Task: estimate the DD-r²SCAN result for the Si–vacancy complex (Si<sub>Ga</sub>–Va<sub>Ga</sub>) in GaAs (gallium(III) arsenide) (in its lowest form at each charge).
Answer: transition level ε(1-/2-) measured from the VBM 0.53 eV, pressure coefficient of the energy separation from the VBM up to the (-1/-2) level -5 meV/GPa and pressure coefficient of E<sub>C</sub> − ε(-1/-2) 119 meV/GPa

Task: estimate the rev-vdW-DF2 result for a bilayer of GaSe-type GaInS2 (S-In-Ga-S from the bottom) on GaSe midway between AbbA BaaB and AbbA CbbC stacking (sites lettered from the bottom, anions in capitals, strained to a common lattice) (remark: not checked against measurements; sensitive to the choice of valence shells).
Answer: total energy relative to AbbA BaaB stacking 13.76 meV per unit cell and van der Waals gap (distance between facing atomic planes) 3.218 Å

Q: What does r²SCAN+rVV10 give for the band of the bend of CH bonded to two C and Ru (the 5th highest in wavenumber of 6 such; 2 modes per cell) at the reacting site after the step RuCp2 → Ru(C5H5)* + C5H5* on pristine Mo(110) (1.1 nm² cell) (remark: such values missed their lab check in r2SCAN+rVV10; the product may have lower forms)?
A: The intensity-weighted centroid of the harmonic frequencies is 882 1/cm and the ω<sub>harm</sub> (D in place of H) is 703 1/cm.

Q: What does RPBE//r²SCAN+rVV10 give for the ligand transfer F* + CCl4 → Cl* + CFCl3, which hands Cl to the added Zr atom (originally bonded to 6 F) on β-ZrF<sub>4</sub>(100) with one ZrF<sub>4</sub> adunit (1.54 nm² cell) (remark: r2SCAN+rVV10 missed its lab check on barriers; the saddle may be that of another motion)?
A: The energy barrier from the adsorbed state is 0.58 eV, the transition-state energy relative to the separated reactants is 0.92 eV, the reverse barrier from the adsorbed products is 0.22 eV and the overall barrier height with desorption, max(E<sub>j</sub> − E<sub>i</sub>) for state j after state i is 0.92 eV.

Q: What does ωB97X-D3(BJ) give for the gas-phase ligand-exchange reaction WH<sub>2</sub>(O)F<sub>2</sub> + BH<sub>3</sub> → WH<sub>3</sub>(O)F + BH<sub>2</sub>F?
A: The ΔS of reaction at 1 bar and 298 K is 13.6 J/(mol K) and the change in zero-point energy on reaction is 4.0 kJ/mol.

Task: estimate the HSE06 on r²SCAN+rVV10 geometries result for monoclinic (P21/c) HfO<sub>2</sub> with Sc on 3.12% of cation sites and H on 1.56% of anion sites (stress-free, one quasi-random Hf31ScO63H cell) (remark: not checked against measurements).
Answer: energy relative to the polar orthorhombic Pca2_1 phase -71.6 meV per formula unit

Task: estimate the DFT-HSE06 result for substitutional Al on the Ge site (Al<sub>Ge</sub>) in rutile germanium oxide (net spin 1 μB at charge 0 and 0 μB at charge -1) (remark: from an extrapolated curve; such barriers missed their lab check, and real ones can be far lower).
Answer: Marcus-theory energy barrier to electron capture, initial charge 0 1.41 eV, classical h⁺ capture barrier (CCD curve crossing, q<sub>initial</sub> = -1) 0.12 eV and Marcus activation energy for hole capture by the defect in charge state -1 0.16 eV

Q: What does DFT (LDA) give for α-In<sub>2</sub>Se<sub>3</sub>-type In<sub>2</sub>S<sub>2</sub>Se QL, atomic order S-In-S-In-Se (bottom first) (the polar form is the one with its fourfold metal below, in a form with sixfold metals and the middle anion off-centre, on its own relaxed lattice) (remark: not checked against measurements)?
A: The ΔE relative to the polar phase is -36.47 meV per 5-atom cell.

Q: What does harmonic transition-state theory on rev-vdW-DF2 give for the reaction Rh(EtCp)(cod)* → Rh(cod)* + (EtCp)* on Rh(111) precovered with 5.7 NH per nm² (1.57 nm² cell, cod: 1,5-cyclooctadiene) (remark: this method missed its lab check on clean surfaces' barriers; the saddle is mainly another motion than the bond's breaking; may be too fast, as any rise to the separated fragments isn't counted)?
A: The log10 k<sub>fwd</sub> (s⁻¹) at 200 °C is 1.4, the log10 k<sub>fwd</sub> (s⁻¹) at 300 °C is 3.4 and the log10 k<sub>fwd</sub> (s⁻¹) at 400 °C is 4.9.

Q: What does G0W0@ωB97X-D3(BJ)//ωB97X-D3(BJ) give for gaseous PhNO2 (name: nitrobenzene) (remark: not checked against measurements)?
A: The BE of occupied level 15 (levels counted from the highest, degeneracies grouped) is 20.6 eV, the BE of occupied level 16 (levels counted from the highest, degeneracies grouped) is 22.5 eV, the BE of occupied level 17 (levels counted from the highest, degeneracies grouped) is 24.5 eV, the BE of occupied level 18 (levels counted from the highest, degeneracies grouped) is 25.3 eV, the BE of occupied level 19 (levels counted from the highest, degeneracies grouped) is 27.6 eV and the BE of occupied level 20 (levels counted from the highest, degeneracies grouped) is 32.1 eV.

Task: estimate the ωB97M-V/C-PCM//B3LYP-D4 result for the aqueous cleavage of the Si-C bond of Si(OH)3-CH2SiH3 (a cluster model of SiC or SiCO) by water (6 further explicit waters, in pure water, associative path) (remark: this method missed its lab check; in ωB97M-V/SMD it lies below a neighboring minimum, so is no barrier from that side).
Answer: Gibbs energy of activation Δ‡G for TS1 measured from the isolated reactants (formation of the Si-O bond, 25 °C) 60.3 kJ/mol

Q: What does DFT-HSE06 give for the B–Sc complex (B<sub>C</sub>–Sc<sub>Si</sub>) in 4H-carborundum (in its lowest form at each charge) (remark: not checked against measurements)?
A: The acceptor ionization energy (0/1-) is 1.35 eV, the pressure coefficient of the energy separation from the VBM up to the (0/-1) level is 12 meV/GPa and the pressure coefficient of E<sub>C</sub> − ε(0/-1) is -10 meV/GPa.

Q: What does LAK ΔSCF on r²SCAN geometries give for an O atom (neighbours Ga at 1.87 Å (which has 4 O), Ga at 1.91 Å (4 O), Ga at 2.01 Å (5 O), Zn at 2.37 Å (4 O); 2.94 Å from the defect) at an O vacancy (charge 0; the missing O was bonded to 1 Ga and 2 Zn; nearest metals Ga at 1.5 Å, Zn at 1.5 Å, Zn at 1.9 Å, Ga at 3.0 Å and Zn at 3.3 Å) in amorphous oxide of Ga and Zn in the atomic ratio 1:2 (remark: not checked against measurements; a learned potential made the glass)?
A: The O 1s BE shift vs. mean O BE of the defect-free film is 0.66 eV.

Q: What does DFT-HSE06 give for C_i near the Al<sub>2</sub>O<sub>3</sub>/4H-SiC(0001) interface (1.7 Å into the amorphous Al2O3 from interface 2, the C face, (000-1), of 4H-SiC against Al2O3, bonded to 1 Al + 2 O at charge 0, bonded to 2 Al + 1 O at charge -4) (remark: one site in one model; one charge is only metastable; the glass itself may hold the carrier; includes a wider rearrangement of the stack; involves a charge that breaks a bond of the interface's own; the defect moves or rebonds away from this site; not converged with the cell's size; this method missed its lab check; includes rebonding)?
A: The E<sub>vert</sub>(-3 → -2) − E<sub>V</sub> in 4H-SiC is 0.50 eV, the Franck-Condon shift in the final state of the -3 → -2 charge transition is 2.71 eV and the mass-weighted displacement ΔQ between charge states -2 and -3 is 16.8 amu^½ Å.

Q: What does DFT-r2SCAN give for an O atom (bonded to 4 Zn; 3.52 Å from the defect) at an O vacancy (charge +2; the missing O was bonded to 1 In and 3 Zn; nearest metals In at 1.9 Å, Zn at 2.2 Å, Zn at 2.6 Å, Zn at 3.0 Å and Zn at 3.3 Å) in amorphous oxide of In and Zn in the atomic ratio 1:1 (remark: such values missed their lab check; a learned potential made the glass; includes a lasting rearrangement of the glass)?
A: The ¹⁷O quadrupolar coupling constant C_Q is 2.30 MHz and the EFG tensor asymmetry is 0.45.

Task: estimate the B2GP-PLYP-D3(BJ)//ωB97X-D3(BJ) result for the gas-phase dissociative ionization e⁻ + Cu(Me-amd)2 → Cu(Me-amd) + Me-amd⁺ (rearranged) + 2 e⁻ (Me-amd: N,N'-dimethylacetamidinato) (remark: not checked against measurements).
Answer: 0 K thermochemical threshold energy 10.52 eV